{"compound": "Nd3InS6", "space_group": "Pnnm", "method": "r2SCAN+rVV10", "density [g/cm³]": 5.39, "energy above competing phases [meV/atom]": -24}
{"compound": "Fe4Al", "space_group": "I4/m", "method": "DFT-r2SCAN", "density [g/cm³]": 6.83, "energy above competing phases [meV/atom]": 68, "cohesive energy [eV/atom]": 4.54, "states at Fermi level [per eV per atom]": 0.64}